Simulation summary

CuSiZr2 [P21/m] by DFT (r2SCAN) -> shear modulus of elasticity 71.8 GPa, elastic modulus 184 GPa, Poisson coefficient 0.28, volumetric mass density 6.36 g cm⁻³, inverse volume compressibility 138 GPa, universal anisotropy index A^U 0.96
CN5Ti6 [C2/m] by DFT (r2SCAN) -> shear modulus of elasticity 205 GPa, elastic modulus 496 GPa, Poisson coefficient 0.21, volumetric mass density 5.33 g cm⁻³, inverse volume compressibility 288 GPa, universal anisotropy index A^U 0.03
PSc6Se3Si2 [C2/m] by DFT (r2SCAN) -> shear modulus of elasticity 56.8 GPa, elastic modulus 139 GPa, Poisson coefficient 0.23, volumetric mass density 4.05 g cm⁻³, inverse volume compressibility 85.0 GPa, universal anisotropy index A^U 0.36
ScAlO3 [R-3] by DFT (r2SCAN) -> shear modulus of elasticity 106 GPa, elastic modulus 274 GPa, Poisson coefficient 0.29, volumetric mass density 3.97 g cm⁻³, inverse volume compressibility 216 GPa, universal anisotropy index A^U 0.59; vs lab value: ScAlO3 (GdFeO3-type perovskite, Pnma): bulk modulus 218 GPa (isothermal, from high-pressure compression); ScAlO3 (perovskite, Pnma): shear modulus 140 GPa (isotropic aggregate), density 4.28 g/cm³